Relaxed structures from a DFT study of the Se vacancy at the Se core of the 30° Shockley partial in ZnSe (F-43m)

They can include metastable forms and reference structures, such as a clean host or a free molecule. Learned potentials proposed many of the starting structures, and made any amorphous part.

The defect in the dipole's cell (Se287Zn288, charge +3, net moment 1 μB), relaxed in r2SCAN:
575
Lattice="21.4935 -19.6491 0.9503 20.2659 19.6491 -1.1305 0 0 16.0278" pbc="T T T"
Zn 13.332 10.18 -0.453
Zn 27.231 10.234 -0.51
Se 27.225 12.676 -0.462
Se 22.654 6.128 -0.354
Zn 17.991 6.914 -0.359
Zn 24.949 6.965 -0.411
Se 17.979 9.37 -0.384
Se 24.93 9.408 -0.423
Zn 20.295 10.198 -0.375
Se 13.361 12.65 -0.442
Zn 15.691 13.456 -0.364
Zn 22.626 13.487 -0.374
Zn 22.719 3.684 -0.277
Se 20.315 12.654 -0.347
Se 22.678 15.942 -0.295
Zn 18.081 16.754 -0.259
Se 25.242 -0.423 -0.081
Zn 20.63 0.408 -0.091
Zn 27.49 0.462 -0.103
Zn 18.499 -2.877 0.082
Zn 25.43 -2.879 0.109
Se 16.208 -3.732 0.165
Se 30.208 -3.624 0.222
Zn 30.189 -6.125 0.312
Se 13.936 -7.008 0.385
Zn 11.621 -3.53 0.383
Zn 9.268 -6.212 0.564
Se 9.27 -3.744 0.641
Zn 32.562 -2.916 0.573
Se 37.242 -3.728 0.665
Zn 4.718 -2.864 0.784
Se 39.709 -0.434 0.819
Se 4.864 -0.411 0.933
Se 32.776 -0.422 0.864
Zn 37.423 0.409 0.866
Zn 2.562 0.431 0.985
Zn 8.992 0.512 0.955
Se 37.586 2.857 1.067
Zn 5.1 3.692 1.186
Zn 33.082 3.785 1.209
Se 9.807 2.771 1.261
Se 33.063 6.202 1.282
Zn 30.745 0.664 1.403
Zn 7.503 6.917 1.363
Se 30.752 3.03 1.454
Se 12.154 6.023 1.494
Zn 28.405 7.016 1.465
Se 28.401 9.445 1.482
Zn 12.211 3.544 1.555
Se 26.123 6.154 1.589
Zn 14.475 6.881 1.592
Zn 21.477 6.934 1.647
Se 14.489 9.348 1.558
Se 21.457 9.384 1.626
Zn 16.811 10.175 1.617
Zn 23.763 10.213 1.588
Se 16.841 12.638 1.639
Se 23.769 12.662 1.622
Zn 26.073 13.481 1.562
Se 16.919 2.827 1.687
Se 23.889 2.855 1.735
Zn 19.237 3.656 1.722
Zn 26.155 3.719 1.658
Se 19.168 6.106 1.651
Zn 19.161 13.467 1.661
Se 19.219 15.926 1.737
Zn 21.535 16.77 1.72
Se 14.795 -0.465 1.902
Se 21.785 -0.424 1.926
Se 28.705 -0.409 1.926
Zn 17.123 0.384 1.893
Zn 24.068 0.413 1.908
Se 24.255 -16.77 2.108
Zn 19.64 -15.95 2.139
Se 19.642 -3.692 2.1
Se 26.639 -3.67 2.134
Zn 15.032 -2.923 2.132
Zn 21.945 -2.875 2.077
Se 19.7 -13.5 2.215
Se 26.656 -13.503 2.209
Zn 22.018 -12.672 2.186
Se 22.04 -10.217 2.209
Zn 24.358 -9.403 2.214
Se 24.354 -6.941 2.18
Zn 19.704 -6.145 2.182
Zn 26.674 -6.142 2.221
Zn 28.964 -2.894 2.181
Zn 15.123 -12.665 2.308
Se 29.017 -10.256 2.292
Zn 17.421 -9.413 2.264
Se 17.396 -6.965 2.252
Se 31.357 -6.956 2.333
Se 15.108 -10.231 2.358
Zn 31.337 -9.439 2.378
Zn 12.778 -6.243 2.415
Se 12.763 -3.791 2.432
Zn 10.454 -9.419 2.498
Zn 33.694 -6.184 2.506
Se 10.444 -6.979 2.554
Se 33.743 -3.705 2.578
Zn 8.128 -2.891 2.686
Zn 36.096 -2.909 2.672
Se 5.831 -3.722 2.769
Zn 40.864 0.415 2.833
Se 8.238 -0.498 2.937
Se 36.247 -0.442 2.855
Zn 34 0.456 2.889
Se 1.4 -0.419 2.969
Zn 5.975 0.415 2.985
Zn 36.478 3.707 3.085
Se 6.271 2.852 3.188
Se 34.153 2.883 3.192
Zn 8.664 3.535 3.329
Zn 31.905 7.01 3.303
Se 8.672 6.034 3.361
Se 11.005 9.363 3.441
Zn 29.552 3.819 3.473
Se 29.584 6.229 3.456
Zn 10.987 6.886 3.482
Zn 27.228 10.233 3.5
Se 27.227 12.671 3.547
Se 13.414 2.807 3.599
Se 15.677 6.096 3.605
Zn 17.997 6.919 3.649
Zn 24.946 6.962 3.596
Se 17.983 9.374 3.623
Se 24.928 9.404 3.584
Zn 13.329 10.178 3.552
Zn 20.297 10.199 3.632
Se 13.36 12.649 3.563
Zn 15.69 13.456 3.643
Zn 22.623 13.484 3.636
Se 20.417 2.846 3.742
Se 27.328 2.887 3.667
Zn 15.738 3.645 3.678
Zn 22.712 3.679 3.728
Se 22.651 6.124 3.652
Se 20.313 12.654 3.66
Se 22.669 15.939 3.712
Zn 18.08 16.754 3.749
Se 11.352 -0.544 3.882
Se 18.29 -0.428 3.908
Se 25.242 -0.423 3.929
Zn 13.596 0.373 3.901
Zn 20.59 0.403 3.899
Zn 27.49 0.463 3.906
Se 20.774 -16.783 4.133
Zn 23.096 -15.943 4.112
Se 23.122 -3.683 4.094
Zn 18.462 -2.876 4.088
Zn 25.432 -2.879 4.118
Se 23.169 -13.49 4.184
Zn 18.562 -12.675 4.229
Zn 25.492 -12.671 4.203
Se 25.527 -10.211 4.219
Zn 20.883 -9.406 4.215
Se 20.865 -6.951 4.189
Se 27.866 -6.935 4.236
Zn 23.179 -6.142 4.178
Se 16.162 -3.694 4.167
Se 30.21 -3.625 4.228
Se 16.246 -13.5 4.302
Se 18.569 -10.225 4.262
Zn 27.854 -9.408 4.275
Zn 16.229 -6.147 4.252
Zn 30.191 -6.125 4.315
Zn 13.948 -9.434 4.375
Se 13.934 -6.995 4.406
Zn 11.511 -2.881 4.406
Se 11.623 -10.208 4.487
Zn 9.271 -6.185 4.579
Zn 32.563 -2.917 4.579
Se 9.245 -3.752 4.667
Se 37.241 -3.727 4.672
Zn 4.709 -2.872 4.796
Se 39.709 -0.434 4.828
Se 4.811 -0.415 4.946
Se 32.777 -0.422 4.871
Zn 37.424 0.406 4.874
Zn 2.525 0.439 4.989
Se 37.587 2.854 5.074
Zn 5.092 3.707 5.178
Zn 33.083 3.79 5.216
Se 33.064 6.208 5.29
Zn 7.5 6.937 5.326
Zn 30.748 0.667 5.409
Se 9.892 2.782 5.391
Se 30.753 3.033 5.461
Se 12.181 6.105 5.51
Zn 28.405 7.018 5.473
Se 28.402 9.447 5.49
Zn 12.195 3.648 5.559
Se 26.122 6.154 5.596
Zn 14.506 6.916 5.599
Se 14.502 9.377 5.566
Se 21.463 9.391 5.634
Zn 16.824 10.191 5.624
Zn 23.769 10.221 5.595
Se 16.847 12.651 5.647
Se 23.776 12.67 5.629
Zn 26.08 13.499 5.563
Se 16.934 2.847 5.703
Se 23.885 2.854 5.741
Zn 19.246 3.668 5.735
Zn 26.153 3.718 5.665
Se 19.176 6.117 5.66
Zn 21.484 6.941 5.655
Zn 19.167 13.474 5.669
Se 19.223 15.932 5.745
Zn 21.54 16.776 5.732
Zn 10.273 0.34 5.822
Se 14.818 -0.428 5.908
Se 21.76 -0.422 5.92
Se 28.709 -0.407 5.932
Zn 17.12 0.405 5.89
Zn 24.049 0.412 5.909
Se 24.248 -16.764 6.11
Zn 19.64 -15.951 6.146
Se 19.624 -3.685 6.101
Se 26.643 -3.669 6.14
Zn 21.93 -2.872 6.08
Se 19.703 -13.502 6.221
Se 26.653 -13.489 6.203
Zn 22.02 -12.673 6.192
Se 22.045 -10.218 6.215
Zn 24.362 -9.403 6.219
Se 24.359 -6.942 6.186
Zn 19.697 -6.138 6.189
Zn 26.678 -6.141 6.226
Zn 14.98 -2.869 6.158
Zn 28.968 -2.893 6.188
Zn 15.122 -12.652 6.319
Se 29.017 -10.241 6.282
Zn 17.417 -9.399 6.269
Se 31.359 -6.951 6.337
Se 17.386 -6.95 6.255
Se 15.104 -10.215 6.373
Zn 31.34 -9.435 6.379
Zn 12.745 -6.166 6.395
Se 12.704 -3.726 6.356
Zn 10.453 -9.411 6.506
Zn 33.696 -6.181 6.512
Se 10.44 -6.974 6.561
Se 33.744 -3.702 6.585
Zn 8.134 -2.858 6.7
Zn 36.097 -2.907 6.68
Se 5.838 -3.703 6.779
Zn 40.866 0.415 6.845
Se 8.204 -0.423 6.906
Se 36.247 -0.441 6.864
Zn 5.961 0.484 6.934
Zn 34.001 0.457 6.896
Se 1.401 -0.414 6.989
Zn 36.479 3.706 7.09
Se 6.263 2.909 7.181
Se 34.154 2.884 7.197
Zn 8.64 3.687 7.293
Zn 31.908 7.019 7.311
Se 8.657 6.143 7.351
Zn 29.553 3.823 7.48
Se 29.587 6.234 7.463
Zn 10.994 6.924 7.494
Se 11.009 9.396 7.453
Zn 27.233 10.248 7.505
Se 13.438 2.852 7.59
Se 15.69 6.122 7.617
Zn 24.95 6.969 7.603
Se 17.991 9.387 7.631
Se 24.934 9.412 7.591
Zn 13.337 10.192 7.563
Zn 20.305 10.209 7.64
Se 13.364 12.661 7.572
Se 27.235 12.688 7.552
Zn 22.633 13.496 7.643
Se 27.329 2.89 7.673
Zn 15.754 3.674 7.69
Zn 22.717 3.682 7.737
Se 22.656 6.128 7.66
Zn 18.008 6.934 7.659
Se 20.322 12.664 7.667
Zn 15.694 13.463 7.651
Se 22.682 15.951 7.721
Se 20.423 2.849 7.752
Zn 18.084 16.757 7.758
Se 18.278 -0.418 7.917
Se 25.242 -0.423 7.924
Zn 13.709 0.432 7.921
Zn 20.581 0.404 7.906
Zn 27.49 0.465 7.907
Se 11.46 -0.441 7.971
Se 20.773 -16.782 8.14
Zn 23.094 -15.94 8.118
Se 23.12 -3.683 8.093
Zn 18.444 -2.866 8.091
Zn 25.431 -2.879 8.121
Se 23.172 -13.488 8.191
Zn 18.565 -12.674 8.233
Zn 25.496 -12.668 8.207
Se 25.53 -10.208 8.225
Zn 20.887 -9.406 8.219
Se 20.868 -6.952 8.189
Se 27.868 -6.93 8.241
Zn 23.181 -6.141 8.182
Se 16.14 -3.683 8.169
Se 30.211 -3.622 8.235
Se 16.249 -13.501 8.304
Se 18.572 -10.225 8.261
Zn 27.855 -9.404 8.274
Zn 16.213 -6.133 8.254
Zn 30.193 -6.122 8.321
Zn 11.537 -2.852 8.347
Zn 13.937 -9.387 8.379
Se 13.904 -6.941 8.399
Se 11.624 -10.199 8.494
Zn 9.279 -6.162 8.579
Zn 32.564 -2.914 8.586
Se 9.274 -3.723 8.66
Se 37.244 -3.722 8.681
Zn 4.723 -2.848 8.8
Se 39.71 -0.431 8.84
Se 4.856 -0.391 8.944
Se 32.777 -0.419 8.878
Zn 37.425 0.408 8.882
Zn 2.562 0.436 9.001
Zn 9.406 0.422 8.975
Se 37.588 2.856 9.081
Zn 5.082 3.716 9.18
Zn 33.083 3.789 9.222
Se 9.786 2.846 9.314
Se 33.064 6.207 9.294
Zn 7.485 6.974 9.338
Zn 30.745 0.667 9.415
Se 30.753 3.033 9.467
Zn 12.16 3.601 9.528
Se 12.159 6.078 9.513
Zn 28.408 7.026 9.478
Se 28.406 9.456 9.496
Se 26.126 6.16 9.603
Zn 14.486 6.902 9.606
Se 14.497 9.369 9.574
Se 21.468 9.396 9.641
Zn 16.819 10.188 9.631
Zn 23.773 10.228 9.601
Se 23.786 12.678 9.636
Zn 26.09 13.512 9.568
Se 16.942 2.849 9.711
Se 23.891 2.858 9.748
Zn 19.251 3.67 9.745
Zn 26.157 3.723 9.672
Se 19.181 6.12 9.669
Zn 21.487 6.946 9.663
Se 16.848 12.649 9.654
Zn 19.168 13.475 9.675
Zn 21.545 16.777 9.737
Se 19.227 15.933 9.753
Se 21.783 -0.423 9.91
Se 28.705 -0.407 9.937
Zn 17.116 0.407 9.916
Zn 24.066 0.415 9.909
Se 14.815 -0.421 9.962
Se 24.245 -16.762 10.116
Se 19.628 -3.69 10.091
Se 26.641 -3.669 10.145
Zn 21.933 -2.874 10.081
Zn 19.641 -15.95 10.153
Se 19.705 -13.5 10.227
Se 26.649 -13.479 10.215
Zn 22.023 -12.672 10.2
Se 22.046 -10.217 10.222
Zn 24.365 -9.403 10.227
Se 17.39 -6.957 10.243
Se 24.359 -6.941 10.193
Zn 19.699 -6.142 10.187
Zn 26.678 -6.141 10.233
Zn 14.97 -2.867 10.168
Zn 28.966 -2.892 10.194
Zn 15.122 -12.654 10.316
Se 29.012 -10.212 10.294
Zn 17.42 -9.405 10.268
Se 31.36 -6.94 10.348
Se 15.106 -10.217 10.356
Zn 31.341 -9.421 10.392
Zn 12.732 -6.099 10.402
Se 12.666 -3.645 10.387
Zn 10.458 -9.398 10.511
Zn 33.698 -6.175 10.521
Se 10.443 -6.959 10.565
Se 33.745 -3.697 10.593
Zn 8.172 -2.879 10.697
Zn 36.099 -2.905 10.688
Se 5.861 -3.688 10.783
Se 8.301 -0.429 10.936
Se 36.248 -0.439 10.872
Zn 40.876 0.416 10.852
Zn 34.001 0.458 10.903
Se 1.411 -0.413 10.994
Zn 6.021 0.446 10.953
Zn 36.479 3.708 11.096
Se 6.242 2.89 11.184
Se 34.154 2.885 11.204
Zn 8.583 3.705 11.27
Zn 31.907 7.014 11.315
Se 8.645 6.156 11.352
Zn 29.553 3.821 11.486
Se 29.586 6.232 11.468
Zn 10.989 6.917 11.496
Se 11.008 9.39 11.461
Zn 27.235 10.25 11.511
Se 13.401 2.81 11.566
Se 15.677 6.097 11.62
Zn 24.953 6.972 11.61
Se 17.986 9.378 11.637
Se 24.936 9.415 11.598
Zn 13.335 10.19 11.568
Zn 20.301 10.205 11.645
Se 13.364 12.659 11.579
Se 27.239 12.691 11.559
Zn 22.632 13.494 11.647
Se 27.33 2.889 11.68
Zn 15.729 3.642 11.685
Zn 22.724 3.688 11.744
Se 22.659 6.133 11.668
Zn 17.995 6.923 11.662
Se 20.321 12.661 11.673
Zn 15.694 13.462 11.658
Se 22.688 15.948 11.727
Se 20.433 2.852 11.76
Zn 18.085 16.757 11.763
Se 18.353 -0.431 11.891
Se 25.24 -0.422 11.935
Zn 13.57 0.377 11.915
Zn 20.636 0.409 11.901
Zn 27.488 0.464 11.916
Se 20.775 -16.78 12.148
Zn 23.097 -15.941 12.127
Se 23.12 -3.683 12.098
Zn 18.461 -2.88 12.087
Zn 25.431 -2.879 12.128
Se 23.172 -13.488 12.201
Zn 18.566 -12.675 12.239
Zn 25.495 -12.668 12.221
Se 25.529 -10.208 12.237
Zn 20.886 -9.406 12.226
Se 20.865 -6.951 12.194
Zn 16.23 -6.157 12.25
Zn 23.179 -6.141 12.189
Se 16.162 -3.71 12.155
Se 30.21 -3.62 12.243
Se 16.247 -13.498 12.307
Se 18.571 -10.225 12.266
Zn 27.852 -9.398 12.292
Se 27.866 -6.925 12.253
Zn 30.192 -6.119 12.333
Zn 13.943 -9.417 12.365
Se 13.922 -6.974 12.36
Zn 11.554 -2.826 12.44
Se 11.623 -10.204 12.496
Zn 9.287 -6.171 12.589
Zn 32.563 -2.914 12.594
Se 9.295 -3.731 12.673
Se 37.245 -3.723 12.688
Zn 4.731 -2.858 12.804
Se 39.714 -0.431 12.845
Se 4.869 -0.401 12.949
Se 32.776 -0.42 12.885
Zn 37.428 0.409 12.889
Zn 9.534 0.456 12.883
Zn 2.572 0.433 13.003
Se 11.681 -0.527 13.053
Se 37.589 2.857 13.088
Zn 5.084 3.703 13.194
Zn 33.082 3.787 13.229
Se 9.764 2.874 13.278
Se 33.063 6.205 13.301
Zn 30.744 0.666 13.422
Zn 7.485 6.96 13.356
Se 30.752 3.032 13.474
Zn 12.131 3.589 13.48
Se 12.16 6.062 13.518
Zn 28.407 7.018 13.485
Se 28.402 9.448 13.502
Se 26.125 6.156 13.61
Zn 14.483 6.896 13.604
Se 14.494 9.361 13.579
Se 21.464 9.395 13.647
Zn 16.817 10.182 13.636
Zn 23.77 10.226 13.608
Se 23.782 12.676 13.642
Zn 26.086 13.506 13.572
Se 16.943 2.834 13.712
Zn 19.249 3.674 13.747
Zn 26.157 3.72 13.679
Se 19.176 6.12 13.673
Zn 21.485 6.945 13.668
Se 16.846 12.644 13.661
Zn 19.166 13.471 13.681
Zn 21.544 16.774 13.739
Se 23.891 2.856 13.756
Se 19.226 15.93 13.758
Se 15.02 -0.49 13.869
Se 21.78 -0.421 13.936
Se 28.705 -0.407 13.945
Zn 17.27 0.397 13.901
Zn 24.065 0.413 13.923
Se 24.247 -16.766 14.127
Se 19.634 -3.69 14.101
Zn 21.939 -2.872 14.088
Zn 19.643 -15.95 14.161
Se 19.703 -13.5 14.236
Se 26.65 -13.492 14.227
Zn 22.022 -12.673 14.209
Se 22.043 -10.218 14.23
Zn 24.362 -9.404 14.238
Se 24.356 -6.942 14.202
Zn 19.7 -6.143 14.196
Zn 26.676 -6.142 14.246
Se 26.639 -3.67 14.154
Zn 15.07 -2.918 14.2
Zn 28.964 -2.893 14.202
Zn 15.122 -12.657 14.322
Se 29.012 -10.224 14.308
Zn 17.419 -9.411 14.275
Se 17.39 -6.963 14.253
Se 15.103 -10.22 14.361
Zn 31.34 -9.43 14.401
Se 31.359 -6.948 14.356
Zn 12.792 -6.252 14.399
Se 12.784 -3.808 14.368
Zn 10.456 -9.421 14.519
Zn 33.696 -6.18 14.528
Se 10.454 -6.982 14.572
Se 33.744 -3.701 14.6
Zn 8.168 -2.88 14.677
Zn 36.097 -2.907 14.694
Se 5.863 -3.692 14.795
Se 8.327 -0.421 14.874
Se 36.247 -0.44 14.877
Zn 40.878 0.415 14.859
Zn 33.999 0.456 14.91
Se 1.417 -0.416 14.996
Zn 6.02 0.423 14.962
Zn 36.478 3.707 15.103
Se 6.253 2.871 15.201
Se 34.153 2.884 15.211
Zn 8.601 3.675 15.286
Zn 31.906 7.006 15.324
Se 8.65 6.124 15.37
Zn 29.552 3.818 15.494
Se 29.584 6.228 15.476
Zn 10.99 6.896 15.504
Se 11.007 9.371 15.468
Se 13.377 2.769 15.572
Se 15.666 6.089 15.624
Se 27.329 2.887 15.688
Zn 15.729 3.644 15.682
Zn 14.136 0.507 15.818
Se 20.427 2.849 15.765
Se 18.343 -0.43 15.957
Zn 23.1 -15.944 16.137
Se 23.119 -3.682 16.108
Se 20.777 -16.782 16.157
Se 23.172 -13.491 16.21
Zn 18.562 -12.675 16.247
Zn 25.498 -12.676 16.233
Se 25.528 -10.215 16.246
Zn 20.882 -9.406 16.233
Se 20.863 -6.951 16.204
Zn 23.177 -6.141 16.197
Se 16.245 -13.499 16.315
Se 18.567 -10.225 16.277
Zn 27.855 -9.414 16.309
Se 27.865 -6.938 16.263
Zn 16.24 -6.184 16.272
Zn 13.95 -9.446 16.389
Se 11.624 -10.213 16.507
